DFT results

orthorhombic W2Ni3Co3 intermetallic (Amm2, No. 38) | DFT-PBEsol | ρ 13.23 g/cm3 | mean nearest-neighbor separation 2.479 angstrom | unit cell dimension a 4.110 angstrom | lattice constant b 5.048 angstrom | c-axis lattice parameter 8.715 angstrom | mean distance d_avg of the 12 nearest atoms from the Ni site 2.517 angstrom
cubic Fe3Sn intermetallic (Fm-3m, No. 225) | DFT-PBEsol | ρ 9.161 g/cm3 | mean nearest-neighbor separation 2.564 angstrom | unit cell dimension a 5.921 angstrom | mean distance d_avg of the 8 nearest atoms from the Fe site 2.564 angstrom
tetragonal lutetium ruthenium iron silicide (Lu2RuFeSi2) (P-4m2, No. 115) | DFT-PBEsol | ρ 9.115 g/cm3 | mean nearest-neighbor separation 2.524 angstrom | unit cell dimension a 4.047 angstrom | c-axis lattice parameter 6.263 angstrom | mean distance d_avg of the 10 nearest atoms from the Lu site 2.946 angstrom
trigonal hafnium zirconium ruthenium nitride (HfZr3Ru2N6) (P-3m1, No. 164) | DFT-PBEsol | ρ 8.907 g/cm3 | mean nearest-neighbor separation 2.168 angstrom | unit cell dimension a 3.109 angstrom | c-axis lattice parameter 16.44 angstrom | mean distance d_avg of the 6 nearest atoms from the Ru site 2.210 angstrom
W2Se3Te (P3m1) | rev-vdW-DF2 | ρ 9.323 g/cm3 | mean nearest-neighbor separation 2.581 angstrom | unit cell dimension a 3.359 angstrom | c-axis lattice parameter 13.35 angstrom | mean distance d_avg of the 6 nearest atoms from the W site 2.596 angstrom
tetragonal zinc nitride (ZnN2) (I4/mmm, No. 139) | DFT-PBE | ρ 2.370 g/cm3 | mean nearest-neighbor separation 1.383 angstrom | unit cell dimension a 5.288 angstrom | c-axis lattice parameter 4.681 angstrom | mean distance d_avg of the 10 nearest atoms from the Zn site 3.209 angstrom
tetragonal FeBrCl (P4/nmm, No. 129) | DFT-PBE | ρ 4.257 g/cm3 | mean nearest-neighbor separation 2.775 angstrom | unit cell dimension a 4.558 angstrom | c-axis lattice parameter 6.427 angstrom | mean distance d_avg of the 8 nearest atoms from the Fe site 2.789 angstrom
alpha-MnTe, -3% biaxial strain in the (0001) plane | DFT-PBE | ρ 6.587 g/cm3 | strain perpendicular to the (0001) plane 2.598 %; vs observed: unstrained MnTe (hexagonal, P63/mmc): density 6 g/cm³ (298 K)